Simulation summary

LC-ωPBE-D3(BJ)/SMD//B3LYP-D4 gives the aqueous cleavage of the Si-O bond of Si(CH(CH3)2)(OH)2-OSiH3 (a cluster model of a low-k film or a silane's monolayer) by water (associative mechanism, in pure water, 3 extra water molecules treated explicitly) (remark: this method missed its lab check; the change with temperature is unreliable) a log10 of the reaction rate per bond in 1/s from the Eyring equation for pure water at 80 °C of -5.5 and a log10 of the reaction rate per bond in 1/s from the Eyring equation for pure water at 160 °C of -4.0. rev-vdW-DF2//r²SCAN+rVV10 predicts that the etch step (*Si)2(*SiF)Si• + NF3(g) → (*Si)2(*SiF)SiF + NF2(g) (the dangling bond taking F from NF3) on dimerized Si(100)-(2×1) with one terminal Si-F bond per dimer atom (simulation cell of 1.18 nm²) (remark: r2SCAN+rVV10 missed its lab check on barriers; semilocal DFT tends to lower or remove radicals' barriers) has an E_act (adsorbed reactants → TS) of 0.06 eV, a TS energy relative to isolated reactants of -0.13 eV, a reverse barrier height measured from the adsorbed product state of 2.90 eV and an overall Ea (max. rise from any state to a later one, incl. desorption) of 0.12 eV. r²SCAN+rVV10 predicts that the fluorinated (111) facet of bixbyite-structured In2O3 carrying 3.4 bridging fluorine atoms per square nanometer, after taking up 4.5 HF per square nanometer (surface area of 1.78 nm² per cell) (remark: a rebuilt layer, which a real surface needn't reach) has a mean net atomic charge (Bader) of added F with 1 In neighbours of -0.76 e and a mean bonded F-In interatomic distance, added F attached to 1 In of 2.025 Å. rev-vdW-DF2 predicts that a 5-atom Cu cluster on the bare m-HfO2(-111) surface (unreacted with the surface) (remark: the same calculation in r2SCAN+rVV10 missed its lab check) has an energy of the heaped or upright form less the flat-lying form of 0.41 eV. r²SCAN on r²SCAN+rVV10 geometries gives a vacuum-separated HfO2 (-111) slab containing 6 cation layers and constructed from the monoclinic structure (space group P21/c) (1 substitutional Ca (Hf site, second cation layer) and 1 V_O per 44 Å² supercell, clean slab) (remark: not checked against measurements) a solution energy (taking up rock-salt CaO and giving off monoclinic HfO2) of 1.247 eV per Ca and a doping-induced change in the vacuum level difference (dopant-side surface minus opposite surface) of -0.41 eV. r2SCAN predicts that an unsupported (100) film with a thickness of 1.14 nm, made of rhodium (Rh) (Fm-3m, cubic) (6-atomic-layer slab, ordered F adsorption on the top side at a coverage of 6.9 × 10¹⁴ atoms/cm², conduction along [001] at 300 K) (remark: not checked against measurements) has a ballistic conductance divided by width (Gb/W) of 20.8 G₀/nm, an area-specific ballistic conductance G_bal/A of 1.41 ×10¹⁵ S/m², an area-normalized ballistic conductance relative to bulk of 0.593, a bulk-normalized conductivity (CRTA, same τ as bulk) of 0.374 and a fraction of the adsorbate-free film's ballistic conductance along the same lattice direction of 0.749. binary-encounter-Bethe (BEB) theory on Hartree-Fock orbitals with an ωB97M-V threshold gives gaseous ZnH(hmds) (name: (bis(trimethylsilyl)amido)hydridozinc) (remark: not checked against measurements) a total electron-impact ionization cross section at the peak of 28.2 Å² and an electron energy at the peak of the ionisation cross section of 74 eV. r2SCAN predicts that an O atom (bonded to 2 Ga and 1 Zn at 1.81 to 1.99 Å) in a-InGaZnO (In:Ga:Zn = 1:3:2) (quenched sample no. 5, free of defects) (remark: such values missed their lab check; a learned potential made the glass) has a ¹⁷O quadrupole coupling C_Q (eQV_zz/h) of 5.27 MHz and an electric field gradient asymmetry parameter of 0.82. r2SCAN gives an ordered alloy formed by replacing 1 out of every 8 Ga atoms with Y in gallium arsenide (GaAs) (F-43m, cubic) (neutral Ga7YAs8 supercell, space group F-43m, uniaxial tension along [111], all other stress components relaxed) a d(Ga–As) of the most stretched bond at tensile strain ε = 12.5% of 2.963 Å, a d(Ga–As) of the most stretched bond at tensile strain ε = 13.8% of 3.069 Å and a d(Ga–As) of the most stretched bond at tensile strain ε = 15% of 3.256 Å. transition-state theory on PBEsol predicts that a single Ru adatom at a B step (with a triangular microfacet), with Cu in every third site of its edge, of Ru(0001) (remark: the same calculation in r2SCAN+rVV10 missed its lab check on barriers; functionals disagree on its spin; the added element's arrangement is assumed) has a hop frequency per pathway on the terrace at 25 °C of 0.16 s⁻¹, a hop frequency per pathway on the terrace at 100 °C of 76 s⁻¹, a hop frequency per pathway on the terrace at 250 °C of 86000 s⁻¹ and a hop frequency per pathway on the terrace at 400 °C of 4.2e+06 s⁻¹. HSE06 gives interstitial Ir in 4H-SiC (P63mc) (in its lowest form at each charge) (remark: not checked against measurements) a ΔE^f (q = +1, EF = Ev, hydrostatic, ΔV/V0 = -1.5%) of 458 meV, a ΔE^f (q = +1, EF = Ev, hydrostatic, ΔV/V0 = +1.5%) of -442 meV, a formation enthalpy change of the defect in charge state +1 with -2% equibiaxial strain in the (001) plane, Fermi energy at the valence-band edge of 1151 meV, a formation enthalpy change of the defect in charge state +1 with +2% equibiaxial strain in the (001) plane, Fermi energy at the valence-band edge of -904 meV, an E_form(ε = -1%) − E_form(ε = 0), uniaxial σ ∥ [100], q = +1, EF = EV, lowest-energy orientation of 264 meV and an E_form(ε = +1%) − E_form(ε = 0), uniaxial σ ∥ [100], q = +1, EF = EV, lowest-energy orientation of -181 meV. r2SCAN gives O_i in a-In-Ga-Zn-O (In:Ga:Zn = 10:1:1) (charge state -1, O–In bond lengths 2.11, 2.15 and 2.35 Å) (remark: a learned potential made the glass) a q_Bader of that O of -0.93 e. r2SCAN gives a Si dangling bond (backed by three Si, a centre of the Pb family) near the interface of SiO2/Si(001) (Si side of interface 1, d = 1.0 Å) (remark: one site in one model; the same calculation in HSE06 failed its lab check) a thermodynamic charge-state transition energy (0/-1) from the top of the silicon valence band of 0.53 eV. PBE0-D3(BJ)//ωB97X-D3(BJ) predicts that the gas-phase dissociative electron attachment e⁻ + RuBr(CO)2 → Ru(CO)2⁻ + Br (remark: not checked against measurements) has a thermochemical reaction threshold ΔE(0 K) of 2.14 eV. harmonic transition-state theory on RPBE//rev-vdW-DF2 predicts that Al(CH3)2Cl* → Al(CH3)2* + Cl* on Al-precovered Al/Ni-terminated NiAl(110) (12.8 Al/nm²) (in-plane cell area 0.94 nm²) (remark: may be too fast, as any rise to the separated fragments isn't counted; further bonds break past the saddle) has a log10 of the forward rate coefficient in s⁻¹ at 200 °C of 9.4, a log10 of the forward rate coefficient in s⁻¹ at 300 °C of 10.0, a log10 of the forward rate coefficient in s⁻¹ at 400 °C of 10.4 and a log10 of the reactive sticking coefficient at 300 °C of -3.7. r²SCAN on r²SCAN+rVV10 geometries gives an N atom (in C6H17N2OZr; bonded to 2 C and Zr, and to Zr of the surface) of the adsorbed product of the step O-Zr(NEtMe)3* + H2O → O-Zr(NEtMe)2(OH)* + HNEtMe (earlier: Zr(NEtMe)4 binds at O-H and loses NEtMe as HNEtMe) on hydroxylated m-ZrO2(-111) slab with 4.5 bridge-bonded OH per nm² of surface (adsorbate coverage of 0.75 per nm²) (remark: the product may have lower forms) a Bader atomic charge q(N) in the electronic ground state of -1.30 e, an atoms-in-molecules (AIM) charge on N with the core vacancy present and its charge counted of -1.22 e and an increase in the adsorbate's Bader electron population with the core hole (an overestimate of the charge transfer) of 0.22. a collision-limit estimate on r²SCAN-D4//PBE0-D3(BJ) with Lindemann falloff gives the gas-phase reaction CH3C(CH3)2CH3 → CH3C(CH3)CH3 + CH3 (remark: not checked against measurements) a log10(k_max / s⁻¹) at 300 °C in 100 Pa N2, with k_max an upper bound on the rate constant of -8.6. r²SCAN+rVV10 gives a top Al atom (originally bonded to 5 F) carrying 3 acac (the surface has 3 F fewer) on α-AlF3(01-12) at its fivefold site (1.92 nm² cell) (remark: a state may be metastable) a Bader charge of the Al atom of 2.62 e, an overall QTAIM (Bader) charge of the ligands of -2.47 e, a distance the Al atom is displaced outwards of 3.14 Å, a shortest Al–surface bond length of 1.77 Å and a number of surface atoms still bonded to the Al atom of 1. DD-PBE0 on HSE06 geometries predicts that the Si-vacancy pair (Si_Ga–v_Zn) in IGZO (InGaZnO4) (P2/m, monoclinic) (Ga and Zn ordered in rows, charge 0, spin 1/2, about C1 symmetry, nucleus: Si with 4 O at 1.62 to 1.68 Å, part of the defect, 5.26 Å from the atom with the most spin) (remark: this charge is never the stable one; the isotropic part lacks core polarization) has a Fermi-contact hyperfine coupling a for silicon-29 of 0.02 MHz and an anisotropic ²⁹Si hyperfine constant b (A∥ = a + 2b) of -0.11 MHz. r²SCAN+rVV10 gives a C atom (in C2H6GaO3; bonded to 2 H, O and Ga) of the adsorbed product of the step O-GaMe2* + O3 → O-GaMe(CH2-OOOH)* (earlier: GaMe3 binds at O-H and loses Me as CH4) on α-cristobalite SiO2(101) with 4.9 single silanols per nm² (coverage 0.61 per nm²) (remark: the product may have lower forms) a C-H bond distance of 1.09 Å, a C-O bond distance of 1.44 Å, a C-Ga bond distance of 1.97 Å and a z coordinate relative to the highest non-hydrogen atom of the slab without adsorbate of 2.0 Å. RPBE//r²SCAN+rVV10 predicts that a neutral B atom on Ge's site in 2×1-reconstructed clean Ge(001) (A = 1.28 nm² per surface cell) (remark: r2SCAN+rVV10 missed its lab check; includes a rearrangement of the surface) has an E_seg(9→2), negative = favourable of 0.29 eV. LDA gives P42/nmc-phase HfO2 whose cation sites are 6.25% Sm and whose O sites are 1.56% vacant, the vacancies compensating the dopant (0 GPa, Hf30Sm2O63 quasirandom supercell, single configuration) (remark: the same calculation in r2SCAN+rVV10 missed its lab check; the tetragonal cell is distorted, and is tetragonal only on average) a total energy difference with respect to the polar Pca2_1 polymorph of 18.8 meV per formula unit. harmonic transition-state theory on rev-vdW-DF2 gives the reaction MoHCp(CO)3* + H* → MoH(CO)3* + CpH* on Mo(110) (remark: this method missed its lab check on barriers; only an estimate, as no saddle converged; further bonds break past the saddle) a log10 of the site-normalized forward rate constant in s⁻¹ at unit coverages, 200 °C of -21.7, a log10 of the site-normalized forward rate constant in s⁻¹ at unit coverages, 300 °C of -15.4, a log10 of the site-normalized forward rate constant in s⁻¹ at unit coverages, 400 °C of -11.1 and a log10 of the reverse rate constant in s⁻¹ at 300 °C, per site at unit coverages of -11.8. r2SCAN predicts that amorphous Si2N2O with one added Ru atom (for q = 0, averaged over cells with only the lowest-energy site of each counted) (remark: this method missed its lab check; a learned potential made the glass; the guest binds to a flaw of the glass in some cells) has a separation of the ruthenium atom from its closest neighbor of 2.02 Å. optB88-vdW//rev-vdW-DF2 gives the reaction Me-amd* → CH3NC(CH3)NCH2* + H* on Ni/Si-terminated NiSi(111) (Me-amd: N,N'-dimethylacetamidinate) (remark: the same calculation in rev-vdW-DF2 missed its lab check) an activation barrier relative to the adsorbed reactant of 1.37 eV. r2SCAN predicts that silicon nitride (Si3N4) (P63/m, hexagonal) (beta-Si3N4 lattice, stretched by the same strain along two orthogonal axes in (10-10), thickness free to change) has an average biaxial true stress at 0.8% equibiaxial strain of 3.99 GPa, an average biaxial true stress at 2% equibiaxial strain of 9.64 GPa, an average biaxial true stress at 4% equibiaxial strain of 18.2 GPa, an average biaxial true stress at 6% equibiaxial strain of 25.7 GPa, an average biaxial true stress at 8% equibiaxial strain of 32.2 GPa and an average biaxial true stress at 10% equibiaxial strain of 37.7 GPa. r²SCAN+rVV10 predicts that a surface Ta atom (bonded to 5 N, and to O of the adsorbate; 0.7 Å below the adsorbate-free surface's top heavy atom; one of 2 alike) beside intact adsorbed hexafluoroacetylacetone (enol) on distorted form of the adsorbate-free c-TaN(100) surface (adsorbate coverage of 0.65 per nm²) (remark: the thin slab distorts; the surface is metastable, as it has a lower form) has a shortest Ta–N bond of 2.17 Å, a maximum Ta–N bond length of 2.26 Å and a Ta(surface)-O(adsorbate) bond distance of 2.28 Å. DD-RSH-CAM gives C at an interstitial site in cubic aluminum antimonide (remark: a lower state may be missing; spin-orbit coupling matters here, and is left out; this method missed its lab check) a (0/+1) thermodynamic transition level above the valence band edge of 0.26 eV and a (0/+1) thermodynamic transition level below the conduction band edge of 1.53 eV. r²SCAN-D4//PBE0-D3(BJ) predicts that the gas-phase reaction SiH3(OSiH3) → SiH2(OSiH3) + H has a bond-breaking enthalpy at 298 K of 369.6 kJ/mol. DD-PBE0 on HSE06 geometries predicts that a missing Hf atom in hafnium silicate (HfSiO4) (I41/amd, tetragonal) (charge +2, spin 1, about C2 symmetry, nucleus: O with 1 Si at 1.63 Å and 2 Hf at 2.12 to 2.33 Å, 2.65 Å from the atom with the most spin, mean of 2 alike) (remark: the state is in doubt) has a ¹⁷O A_iso of -4.69 MHz, a ¹⁷O anisotropic hfi parameter (A∥ − a)/2 of -3.91 MHz, a nuclear quadrupole coupling constant of ¹⁷O of 2.84 MHz and a ∫(ρ↑ − ρ↓) dV over the atom's Voronoi cell of 0.043 electrons. DD-r²SCAN predicts that the C-O pair (C_N–O_N) in zinc-blende boron nitride (most stable configuration of each charge state) (remark: not checked against measurements) has a ΔV_rel (q = +1, EF = EV) of 2.6 Å3, a relaxation volume in charge state +1 with the Fermi level at the conduction band minimum of 3.2 Å3, a minimum dE_f/dε over defect orientations for biaxial tensile strain in the (001) plane, q = +1, EF at the VBM of -121 meV/%, a maximum dE_f/dε over defect orientations for biaxial tensile strain in the (001) plane, q = +1, EF at the VBM of -81 meV/%, a dE_f/dε for uniaxial stress ∥ [110] (ε > 0 in tension, q = +1, EF = E_VBM, min. over orientations) of -67 meV/% and a formation energy change per unit tensile strain under [110] uniaxial stress, highest value over orientations, q = +1, EF at the valence band maximum of -25 meV/%. PBEsol gives rock salt Al0.75Sc0.25N with La on 2.08% of the cation sites (stress-free, one quasi-random Al35Sc12LaN48 cell) (remark: the same calculation in r2SCAN+rVV10 missed its lab check) a total energy relative to the wurtzite structure of 130.7 meV per formula unit.